Formula & Space group & Method & Result \\
\hline
Ca2IrZn3 & R-3m & r2SCAN & magnitude of the Ir quadrupole coupling constant 47.6 MHz; highest Ir NQR frequency 23.8 MHz \\
Cr$_2$Co$_3$Ir$_3$ & #187 & r2SCAN & magnitude of the Ir quadrupole coupling constant 213 MHz; highest Ir NQR frequency 107 MHz \\
Ba$_3$Sr$_2$Au$_2$ & #12 & r2SCAN & magnitude of the Au quadrupole coupling constant 75.0 MHz; highest Au NQR frequency 40.1 MHz \\
Cs$_2$CeHgCl$_6$ & #59 & r2SCAN+rVV10 & magnitude of the Hg quadrupole coupling constant 41.8 MHz; highest Hg NQR frequency 23.4 MHz \\
K2AuAs & Cmcm & r2SCAN+rVV10 & magnitude of the Au quadrupole coupling constant 665 MHz; highest Au NQR frequency 334 MHz \\
BaAu$_2$GaSn & #119 & r2SCAN & magnitude of the Au quadrupole coupling constant 113 MHz; highest Au NQR frequency 56.9 MHz \\
CuAuZn$_4$ & #12 & r2SCAN & magnitude of the Au quadrupole coupling constant 218 MHz; highest Au NQR frequency 110 MHz \\
La$_2$RuIr$_3$ & #194 & r2SCAN & magnitude of the Ru quadrupole coupling constant 52.3 MHz; highest Ru NQR frequency 15.7 MHz; electric field gradient V$_{zz}$ at Ir -24.7 ×10²¹ V/m²; quadrupole asymmetry parameter for iridium 0.20; magnitude of the Ir quadrupole coupling constant 487 MHz; highest Ir NQR frequency 245 MHz \\
NiAuTe$_2$ & #166 & r2SCAN+rVV10 & magnitude of the Au quadrupole coupling constant 511 MHz; highest Au NQR frequency 255 MHz; electric field gradient V$_{zz}$ at Te 2.17 ×10²¹ V/m² \\
BaLa2Sb2 & P4/mbm & r2SCAN+rVV10 & magnitude of the La quadrupole coupling constant 49.3 MHz; highest La NQR frequency 9.83 MHz; quadrupole asymmetry parameter for antimony 0.27 \\
TaIrB$_3$ & #63 & r2SCAN & magnitude of the Ir quadrupole coupling constant 210 MHz; highest Ir NQR frequency 114 MHz \\
Co$_3$Ni$_2$Ir$_2$ & #12 & r2SCAN & magnitude of the Ir quadrupole coupling constant 85.2 MHz; highest Ir NQR frequency 42.6 MHz \\
GdAu$_2$Si$_2$ & #139 & r2SCAN & magnitude of the Au quadrupole coupling constant 165 MHz; highest Au NQR frequency 82.6 MHz; electric field gradient V$_{zz}$ at Si 0.16 ×10²¹ V/m²; quadrupole asymmetry parameter for silicon 0.35 \\
potassium superoxide (KO$_2$) & #71 & r2SCAN & magnitude of the O quadrupole coupling constant 14.7 MHz; highest O NQR frequency 3.95 MHz \\
MnIrZn4 & Cmcm & r2SCAN & magnitude of the Ir quadrupole coupling constant 265 MHz; highest Ir NQR frequency 132 MHz \\
Sr$_2$Pd$_4$AuSb$_3$ & #115 & r2SCAN & magnitude of the Au quadrupole coupling constant 174 MHz; highest Au NQR frequency 86.9 MHz \\
C18H15F4IrNO & P-1 & r2SCAN+rVV10 & magnitude of the Ir quadrupole coupling constant 498 MHz; highest Ir NQR frequency 259 MHz; quadrupole asymmetry parameter for oxygen 0.24 \\
Ba$_6$RhAg$_2$Au & #14 & r2SCAN & magnitude of the Au quadrupole coupling constant 65.0 MHz; highest Au NQR frequency 36.7 MHz \\
CuAuS4 & P2/c & r2SCAN & magnitude of the Au quadrupole coupling constant 351 MHz; highest Au NQR frequency 180 MHz \\
LiHgCl$_3$ & #36 & r2SCAN+rVV10 & magnitude of the Hg quadrupole coupling constant 261 MHz; highest Hg NQR frequency 136 MHz \\
Ba2AuZn6Ga & C2/m & r2SCAN & magnitude of the Au quadrupole coupling constant 113 MHz; highest Au NQR frequency 62.5 MHz \\
LaAuZn$_2$ & #63 & r2SCAN & magnitude of the Au quadrupole coupling constant 334 MHz; highest Au NQR frequency 171 MHz \\
Rb2AuIBr6 & P21/c & r2SCAN+rVV10 & magnitude of the Au quadrupole coupling constant 68.0 MHz; highest Au NQR frequency 34.0 MHz \\
BaAu$_2$In & #166 & r2SCAN & magnitude of the Au quadrupole coupling constant 333 MHz; highest Au NQR frequency 166 MHz \\
CsAuAmSe$_3$ & #63 & r2SCAN+rVV10 & magnitude of the Au quadrupole coupling constant 140 MHz; highest Au NQR frequency 70.0 MHz \\
Cs3Na2HgF9 & P-3m1 & r2SCAN & magnitude of the Hg quadrupole coupling constant 7.68 MHz; highest Hg NQR frequency 3.84 MHz \\
Th$_2$CoAu & #11 & r2SCAN & magnitude of the Au quadrupole coupling constant 176 MHz; highest Au NQR frequency 90.7 MHz \\
BaAuSbSe$_3$ & #11 & r2SCAN+rVV10 & magnitude of the Au quadrupole coupling constant 113 MHz; highest Au NQR frequency 60.3 MHz \\
MgIrSn3 & C2/m & r2SCAN & magnitude of the Ir quadrupole coupling constant 140 MHz; highest Ir NQR frequency 73.3 MHz \\
Nb2Ir2InSb & I-42d & r2SCAN & magnitude of the Ir quadrupole coupling constant 128 MHz; highest Ir NQR frequency 71.3 MHz \\
SrHgAl$_2$Br$_8$ & #148 & r2SCAN+rVV10 & magnitude of the Hg quadrupole coupling constant 9.61 MHz; highest Hg NQR frequency 4.80 MHz \\
Sr2Pt3AuSb4 & P-4m2 & r2SCAN & magnitude of the Au quadrupole coupling constant 110 MHz; highest Au NQR frequency 54.9 MHz \\